* InGaZnO$_4$ (amorphous, quench rate = 270 K/ps), Zn atom (bonded to 5 O at 2.02 to 2.21 Å), defect-free, melt-quenched sample 3: r²SCAN with semicore states (remark: such values missed their lab check; a learned potential made the glass) ⁶⁷Zn C_Q 19.5 MHz
* amorphous 1:3:2 indium-gallium-zinc oxide, Zn atom (bonded to 4 O; 3.80 Å from the defect) at an O vacancy (charge +2; the missing O was bonded to 1 In, 1 Ga and 1 Zn; nearest metals Zn at 2.4 Å, In at 2.5 Å, Ga at 2.8 Å, Zn at 3.1 Å and Zn at 3.3 Å): r²SCAN (remark: such values missed their lab check; a learned potential made the glass) ⁶⁷Zn C_Q -16.9 MHz, quadrupolar asymmetry parameter η$_Q$ 0.27
* amorphous 1:3:6 indium-gallium-zinc oxide, Zn atom (bonded to 4 O; to 3 O without the defect; 3.00 Å from the defect) at an O vacancy (charge +2; the missing O was bonded to 1 Ga and 2 Zn; nearest metals Ga at 1.8 Å, Zn at 2.6 Å, Zn at 3.0 Å, Zn at 3.3 Å and Zn at 3.5 Å): HSE06 on r²SCAN geometries (remark: such values missed their lab check; a learned potential made the glass; includes a lasting rearrangement of the glass) ⁶⁷Zn C_Q 21.7 MHz
* amorphous gallium-zinc oxide (5:1 Ga:Zn), Zn atom (bonded to 5 O at 1.95 to 2.14 Å), defect-free, melt-quenched sample 2: r²SCAN with semicore states (remark: such values missed their lab check; a learned potential made the glass) ⁶⁷Zn C_Q 28.7 MHz
* amorphous In-Ga-Zn oxide (In:Ga:Zn = 5:1:6), Zn atom (bonded to 4 O; 3.35 Å from the defect) at an O vacancy (charge 0; the missing O was bonded to 1 In, 1 Ga and 1 Zn; nearest metals Zn at 1.5 Å, Ga at 1.7 Å, In at 2.7 Å, Zn at 3.2 Å and Zn at 3.4 Å): HSE06 on r²SCAN geometries (remark: such values missed their lab check; a learned potential made the glass; it may ionize in a larger cell) ⁶⁷Zn C_Q 22.1 MHz
* amorphous 2:1:1 indium-gallium-zinc oxide, Zn atom (bonded to 3 O; to 4 O without the defect; 2.26 Å from the defect) at an O vacancy (charge 0; the missing O was bonded to 2 In and 2 Zn; nearest metals In at 1.3 Å, In at 1.8 Å, Zn at 2.3 Å, Zn at 2.7 Å and Ga at 3.5 Å): HSE06 on r²SCAN geometries (remark: such values missed their lab check; a learned potential made the glass; includes a lasting rearrangement of the glass) ⁶⁷Zn C_Q 47.9 MHz
* amorphous 1:1:4 indium-gallium-zinc oxide, Zn atom (bonded to 5 O; to 4 O without the defect; 2.65 Å from the defect) at interstitial H (charge -1; as a hydroxyl; nearest metals Zn at 2.5 Å, Zn at 2.6 Å, In at 2.7 Å, In at 2.8 Å and Zn at 2.9 Å): HSE06 on r²SCAN geometries (remark: such values missed their lab check; a learned potential made the glass; it may ionize in a larger cell; metals trap two of the electrons, and in HSE06 such forms are almost never as stable as charge +1) ⁶⁷Zn C_Q -22.8 MHz
* amorphous indium-zinc oxide (1:3 In:Zn), Zn atom (bonded to 4 O at 1.93 to 2.02 Å) (the higher in coupling of 2 such), defect-free, melt-quenched sample 1: r²SCAN with semicore states (remark: such values missed their lab check; a learned potential made the glass) ⁶⁷Zn C_Q 17.4 MHz
* amorphous 4:1:1 indium-gallium-zinc oxide, Zn atom (bonded to 3 O and 1 H; to 4 O without the defect; 2.18 Å from the defect) at an O vacancy holding one H (charge +1; as H on metal; the missing O was bonded to 3 In and 1 Zn; nearest metals In at 2.0 Å, In at 2.2 Å, Zn at 2.3 Å, In at 2.4 Å and Zn at 3.2 Å): r²SCAN (remark: such values missed their lab check; a learned potential made the glass) ⁶⁷Zn C_Q 37.6 MHz, quadrupolar asymmetry parameter η$_Q$ 0.87
* amorphous Ga-Zn oxide (Ga:Zn = 2:1), Zn atom (bonded to 5 O at 1.92 to 2.49 Å), defect-free, quenched sample 2: r²SCAN with semicore states (remark: such values missed their lab check; a learned potential made the glass) ⁶⁷Zn C_Q 21.2 MHz
* amorphous 1:1:2 indium-gallium-zinc oxide, Zn atom (bonded to 3 O; 3.07 Å from the defect) at an O vacancy (charge +2; the missing O was bonded to 1 In and 2 Ga; nearest metals In at 2.2 Å, Ga at 3.0 Å, Ga at 3.0 Å, Zn at 3.1 Å and Ga at 3.4 Å): LAK on r²SCAN geometries (remark: such values missed their lab check; a learned potential made the glass) ⁶⁷Zn C_Q 54.0 MHz
* amorphous indium-zinc oxide (1:1 In:Zn), Zn atom (bonded to 5 O; 2.37 Å from the defect) at interstitial H (charge -1; as a hydroxyl; nearest metals Zn at 2.4 Å, Zn at 2.4 Å, Zn at 2.5 Å, In at 2.7 Å and In at 3.0 Å): LAK on r²SCAN geometries (remark: such values missed their lab check; a learned potential made the glass; it may ionize in a larger cell; metals trap two of the electrons, and in HSE06 such forms are almost never as stable as charge +1) ⁶⁷Zn C_Q 23.0 MHz